First-principles data

Formula & Symmetry & Functional & Result \\
\hline
BaIn4 & P-1 & r2SCAN & cell volume per atom 29.9 Å³ per atom \\
HgCdGeSe$_4$ & I$\bar{4}$ & r²SCAN+rVV10 & stiffness coefficient c$_{16}$ -3.6 GPa \\
Sm$_2$Ni$_2$In & Cmmm & r2SCAN & width of the photon-energy range with hyperbolic dispersion 0.00 eV; mean imaginary part of the interband dielectric function from 800 to 2500 nm 37 \\
Rb$_2$PbGe$_2$S$_6$ & C2/c & r²SCAN+rVV10 & centroid of the occupied Ge 4s PDOS (E$_{VBM}$ = 0) -9.84 eV; germanium 4p occupation number per atom 2.2; sulfur 3p occupation number per atom 4.7; centroid of the occupied S 3p PDOS (E$_{VBM}$ = 0) -1.94 eV \\
TaMo$_7$ & Pmmm & r2SCAN & mean Ta Bader volume 14.9 Å3; mean Mo Bader volume 16.0 Å3 \\
CaMgB$_{14}$ & Imma & r2SCAN & shear modulus G 211 GPa; E-modulus 461 GPa; Poisson ratio 0.09; volumetric mass density 2.75 g/cc; inverse volume compressibility 188 GPa; universal anisotropy index A^U 0.05 \\
MoCrCo2 & Fm-3m & r2SCAN & shortest Cr–Co bond length 2.54 Å; shortest Mo–Co bond length 2.54 Å \\
C$_{10}$H$_{18}$Al$_2$N$_2$O$_{12}$ & C2 & r2SCAN & bandgap (r2SCAN, SOC not included) 5.32 eV \\
Zr$_2$Cu$_5$Al & Pbam & r2SCAN & zirconium 4d density of states at the Fermi energy per eV per zirconium atom 1.02; copper 3d density of states at the Fermi energy per eV per copper atom 0.13; aluminum 3p density of states at the Fermi energy per eV per aluminum atom 0.44 \\
PtCu$_9$Au$_2$ & P4/mmm & r2SCAN & formation energy per atom -0.09 eV per atom \\
hexagonal AgNbSe2 & P63/mmc, #194 & r2SCAN & zz component of the Ag electric-field-gradient tensor in its principal axis system -16.9 ×10²¹ V/m²; η of the EFG at Ag 0.00; zz component of the Nb electric-field-gradient tensor in its principal axis system -5.02 ×10²¹ V/m²; η of the EFG at Nb 0.00; unsigned quadrupole coupling constant (QCC) of Nb 38.9 MHz; position of the highest-frequency peak in the niobium NQR spectrum 6.48 MHz \\
La$_2$RhIrGa$_4$ & Amm2 & r2SCAN & Fermi-level density of states g(E$_F$) in the presence of SOC 0.60 per eV per atom \\